When A-La2O3 (under uniaxial strain of +2% in the [11-20] direction) is calculated with PBEsol (remark: doubtful), the mh* (harmonic average over directions) is 1.485 m_0. When the cadmium gold fluoride CdAuF5 (P-1, No. 2) is calculated with rVV10, the mh* (harmonic average over directions) is 2.015 m_0. When PbF4 (C2/c) is calculated with r2SCAN+D3(BJ) (remark: doubtful), the mh* (harmonic average over directions) is 1.447 m_0. We ran mBEEF on KAuCdSe2 (P2/c) and found that its mh* (harmonic average over directions) is 0.875 m_0. When CS14 (R-3m, No. 166) (at 0.5 gigapascals) is calculated with rev-vdW-DF2, the mh* (harmonic average over directions) is 2.833 m_0. We ran r2SCAN on MgZnO2 (P3m1) (-3% uniaxial strain along [11-20]) (remark: doubtful) and found that its mh* (harmonic average over directions) is 0.895 m_0. We ran r2SCAN on Mg3Cd3S2Se4 (P3m1, No. 156) (under uniaxial strain of -1% in the [11-20] direction) and found that its mh* (harmonic average over directions) is 0.532 m_0, its strain energy is 0.435 meV per atom and its uniaxial tensile stress (negative in compression) is -0.481 GPa. When the gallium selenide Ga2Se3 (P61, No. 169) is calculated with PBEsol, the mh* (harmonic average over directions) is 0.397 m_0.